the Nb-Fe-Ni-Sn compound Nb<sub>2</sub>FeNiSn<sub>2</sub> [I-42d] was studied in r²SCAN, where its Nb c-axis RMS displacement at 298 K equals 0.061 angstrom, its square root of the mean-square displacement (MSD) of Nb along an axis normal to c at 298 K equals 0.061 angstrom, its Fe c-axis RMS displacement at 298 K equals 0.061 angstrom, its square root of the mean-square displacement (MSD) of Fe along an axis normal to c at 298 K equals 0.061 angstrom, its Ni c-axis RMS displacement at 298 K equals 0.064 angstrom and its square root of the mean-square displacement (MSD) of Ni along an axis normal to c at 298 K equals 0.064 angstrom.
ScGaS3 [Pnma] was studied in r²SCAN, where its square root of the a-axis mean-square displacement of Sc at 298 K equals 0.114 angstrom, its √⟨u_b²⟩ of Sc at 298 K equals 0.089 angstrom, its Sc c-axis RMS displacement at 298 K equals 0.106 angstrom, its square root of the a-axis mean-square displacement of Ga at 298 K equals 0.119 angstrom, its √⟨u_b²⟩ of Ga at 298 K equals 0.094 angstrom and its Ga c-axis RMS displacement at 298 K equals 0.109 angstrom.
LiLa2OsO6 [P21/c] was studied in r²SCAN, where its square root of the a-axis mean-square displacement of Os at 298 K equals 0.060 angstrom, its √⟨u_b²⟩ of Os at 298 K equals 0.064 angstrom, its Os c-axis RMS displacement at 298 K equals 0.059 angstrom, its square root of the a-axis mean-square displacement of O at 298 K equals 0.087 angstrom, its √⟨u_b²⟩ of O at 298 K equals 0.091 angstrom and its O c-axis RMS displacement at 298 K equals 0.087 angstrom.
LaCoB3O7 [Cmme] was studied in r²SCAN+U, where its square root of the a-axis mean-square displacement of B at 298 K equals 0.061 angstrom, its √⟨u_b²⟩ of B at 298 K equals 0.058 angstrom, its B c-axis RMS displacement at 298 K equals 0.059 angstrom, its square root of the a-axis mean-square displacement of O at 298 K equals 0.070 angstrom, its √⟨u_b²⟩ of O at 298 K equals 0.062 angstrom and its O c-axis RMS displacement at 298 K equals 0.061 angstrom.